First-principles data

compound; space group; theory; remark; net spin moment [Bohr magnetons per atom]
PdCu4; No. 84; r²SCAN; -; 0.0
PaCI3; No. 12; r2SCAN+rVV10; the magnetic order is undecided; 0.2
Cr2O5; No. 15; r²SCAN; -; 0.3
CsTlH2; No. 63; r²SCAN; -; 0.0
PaO2I; No. 164; r2SCAN+rVV10; -; 0.0
YRuGe; No. 189; r²SCAN; -; 0.0
Eu2Ru3IrAs4; C222; r²SCAN; -; 1.4
SnO; P63/m; PBE; -; 0.0
Eu2ZnSi3; P6/mmm; r²SCAN; -; 0.0
D8m W5Si3; -; r²SCAN; -; 0.0
Tl2TeCl6; No. 14; r2SCAN+rVV10; -; 0.0
Cu3Fe5S9; No. 1; r²SCAN; -; 0.0